DFT results

r²SCAN+rVV10 gives the reaction HfCp2Me2 → Hf(C5H5)Me2* + C5H5* (HfCp2Me2 = bis(cyclopentadienyl)dimethylhafnium) on bare Cu(111) (0.88 nm² cell) (remark: crowded by its periodic images) an atoms-in-molecules (AIM) charge of the reacting Cu atom at the transition state of 0.07 e and an atoms-in-molecules (AIM) charge of the reacting Hf atom at the transition state of 2.16 e. r²SCAN+rVV10 predicts that the reaction H2 → H* + H* on Cu2O(100) with 5.6 bridging OH per nm² (a model of copper's native oxide) (1.43 nm² cell) has an atoms-in-molecules (AIM) charge of the reacting Cu atom at the transition state of 0.54 e and an atoms-in-molecules (AIM) charge of the reacting O atom at the transition state of -1.20 e.